YIrGa (Pnma), Sc substituting for Y, 1 in 8
functional: r²SCAN
density of states within about 0.4 eV of the Fermi level: 0.551 states/eV per atom

Co2WSi2(100) surface (I4/mmm), 3.5-Å-thick slab
functional: HSE12s
density of states within about 0.2 eV of the Fermi level: 0.410 states/eV per atom
spin polarisation near the Fermi level: 24.24 %
largest spin moment on one atom: 2.044 μB

SiO2 (Cc), Ga substituting for Si (site 2 of 2), 1 in 16
functional: GGA-PBEsol
net spin moment of the cell: 1 μB
largest spin moment on one atom: 0.148 μB

Sc3GaN4 (C2/m), Si substituting for Ga, 1 in 4
functional: r²SCAN
lattice constant a: 10.32 Å
lattice constant b: 3.104 Å
lattice constant c: 5.461 Å
mean distance from the doped site to its 6 nearest neighbours: 2.068 Å
change in volume per atom: -1.109 %

AgAu2Ge (Cmcm)
functional: r²SCAN
density of states within about 0.4 eV of the Fermi level: 0.296 states/eV per atom

Ga6P5Sb (P3m1), neutral Sb vacancy (V_{Sb}), supercell of 48 atoms
functional: r²SCAN
remark: doubtful: the moment doesn't fit the electron count, so bands are partly filled on this k-mesh
computed gap between filled and empty levels: 0.000 eV

caesium manganese bromide (P63/mmc), neutral Br vacancy (V_{Br}), supercell of 30 atoms
functional: HSE
remark: not the ground state
computed widest gap near the Fermi level: 3.234 eV
net spin moment of the cell: 29 μB
largest spin moment on one atom: 4.458 μB

BeZn3Se3S (R3m)
functional: r²SCAN
bulk modulus: 72 GPa

TiTa2 (I4/mmm), Sn at the Ta position (Sn_{Ta}), 1 out of 18
functional: GGA-PBEsol
density of states within about 0.4 eV of the Fermi level: 1.413 states/eV per atom

CoPd3 (R-3m), (11-20) surface, 8.1 Å film
functional: r²SCAN
remark: doubtful: it includes the strain energy of another functional's geometry
surface energy: 1.76 J/m2

La2MnZnN (P4/mmm), neutral Zn-on-La antisite defect (Zn_{La}), 30-site supercell, all Δμ = 0 relative to the elemental phases
functional: HSE
remark: doubtful: it includes the strain energy of another functional's geometry
formation energy: 2.50 eV

ordered CdSe0.5Te0.5(100) surface (P4/nmm), 8.3-Å-thick slab
functional: r²SCAN
electron affinity: 3.75 eV